DFT results

GGA-PBE run on cubic diamond (carbon), (001) biaxial strain, ε_∥ = +1.6%, ε_⊥ = 0 finished: strain energy per atom = 10.38 meV per atom, mean biaxial stress (tension positive) = 17.63 GPa
MACE-MPA-0 (machine-learned potential) run on sphalerite (zinc monosulfide), uniaxial [111] strain of +1.5% finished: strain energy per atom = 1.617 meV per atom, uniaxial normal stress (compression negative) = 1.715 GPa